Calculated properties

crystal & symmetry & case & functional & remark & phonon thermal conductivity degradation (T = 300 K) [%] & additional thermal resistivity at 300 K [m K/kW] \\
\hline
β-Ga2O3 & C2/m & Rh on Ga's site, octahedral Ga site, neutral, 1e20 defects/cm³, averaged over directions & HSE06 (partly with r2SCAN force constants) + T-matrix and Boltzmann transport & the same calculation in r2SCAN missed its lab check; probably a little high, from the phonon mesh & 2.9 & 1.9 \\